Calculated properties

## Rh in Fm3̄m, (111) equi-biaxial tensile straining with free Poisson relaxation perpendicular to the plane
DFT-r2SCAN results
remark: run without spin, though a magnetic state lies lower at the highest stress
strain energy at 0.8% biaxial strain: 3.2 meV/atom
strain energy at 2% biaxial strain: 19.3 meV/atom
strain energy at 4% biaxial strain: 71.8 meV/atom
strain energy at 6% biaxial strain: 149.7 meV/atom
strain energy at 8% biaxial strain: 246.0 meV/atom